Computed values

Zn7Se2S4Te (Cm) was studied in PBEsol+D3(BJ), where its CBM effective mass equals 0.13 m₀.
Hg2Mg4S3Se3 (P3m1) was studied in r2SCAN+D4, where its CBM effective mass equals 0.16 m₀.
Within DFT-r2SCAN, Rb2SiP2 (Ibam) is found to have a CBM effective mass of 0.62 m₀.
Within DFT (LDA), tetragonal KAlSe2 (potassium aluminum selenide) (I4/mcm, no. 140) (remark: doubtful) is found to have a CBM effective mass of 0.21 m₀.
cubic intermetallic NaLaAuBi (F-43m, no. 216) was studied in WC (remark: doubtful: the gap is so narrow that the bands may be inverted), where its CBM effective mass equals 0.12 m₀.
Within HISS, triclinic Al2Si2S3O3 (P1, no. 1) (remark: doubtful) is found to have a CBM effective mass of 0.48 m₀.
tetragonal BaCu2SiS4 (I-42m, no. 121) was studied in DFT-r2SCAN, where its CBM effective mass equals 0.28 m₀.
Within DFT-PBEsol, orthorhombic Pb2CdSSe2 (Imm2, no. 44) (remark: doubtful: the gap is so narrow that the bands may be inverted) is found to have a CBM effective mass of 0.17 m₀.
Within DFT-HSE06, rhombohedral Mg2AlNbO6 (magnesium aluminum niobium oxide) (R3, no. 146) (remark: doubtful) is found to have a CBM effective mass of 3.21 m₀.
NaLi2P (Fm-3m) was studied in DFT-r2SCAN, where its CBM effective mass equals 0.32 m₀.
Al4P2AsSb (P-4m2) was studied in DFT-PBEsol, where its CBM effective mass equals 0.27 m₀.
orthorhombic Cs2PdO2 (cesium palladium oxide) (Cmc2_1, no. 36) was studied in DFT-r2SCAN, where its CBM effective mass equals 1.26 m₀.
Within HSE06+D3(BJ), Ca2PbBr6 (C2/m) (remark: doubtful) is found to have a CBM effective mass of 0.79 m₀.
Within DFT (LDA), Sn2Bi2Te5 (P-3m1) is found to have a CBM effective mass of 0.13 m₀.
monoclinic Ca2InSbO6 (C2/m, no. 12) was studied in optPBE-vdW, where its CBM effective mass equals 0.39 m₀.
Within rev-vdW-DF2, trigonal AlPSiSe (P3m1, no. 156) is found to have a CBM effective mass of 0.46 m₀.
orthorhombic SnSi5C6 (C222, no. 21) was studied in HLE16, where its CBM effective mass equals 0.35 m₀.
orthorhombic K3F2Br (Immm, no. 71) was studied in DFT (LDA), where its CBM effective mass equals 0.45 m₀.
tetragonal KGaGeS4 (I-4, no. 82) was studied in vdW-DF2, where its CBM effective mass equals 0.46 m₀.
Within DFT-HSE06, tetragonal KLiO (potassium lithium oxide) (P4/nmm, no. 129) is found to have a CBM effective mass of 0.52 m₀.
trigonal ordered In0.125Ga0.125Al0.75N (P3m1, no. 156) was studied in DFT-PBEsol, where its CBM effective mass equals 0.37 m₀.
Within MS0, rhombohedral LuOH (R-3m, no. 166) is found to have a CBM effective mass of 0.73 m₀.
rhombohedral TiSnPtS6 (titanium tin platinum sulfide) (R3, no. 146) was studied in DFT-r2SCAN, where its CBM effective mass equals 1.22 m₀.
monoclinic Zr2PbGeS6Se2 (Cm, no. 8) was studied in r2SCAN+D3(BJ), where its CBM effective mass equals 0.61 m₀.